Ca₅SrO₆ in C2/m, #12 | PET-OMat-S (machine-learned potential) | volume: 14.8 A^3/atom
GaAlIn₄P₂As₄ in Cm, #8, +1.5% biaxial strain in the (001) plane, other dimensions held | PBEsol | ΔE vs. the undeformed cell: 5.302 meV per atom | ⟨σ∥⟩ (tension positive): 2.127 GPa